At the PBEsol level, Zn substituting for Ga (Zn_Ga) (site 2 of 2) in BaGa₂ [P4/nmm, tetragonal] (1 in 16) shows an a of 4.575 Å, a c lattice constant of 7.698 Å, a mean dopant-site bond length (CN = 4) of 2.663 Å and a change in average atomic volume of -0.388 %. At the PBEsol level, C substituting for N (C_N) in Ge₃N₄ [I-43d, cubic] (1 in 16) shows an a of 6.832 Å, a mean dopant-site bond length (CN = 3) of 1.900 Å and a change in average atomic volume of 1.051 %.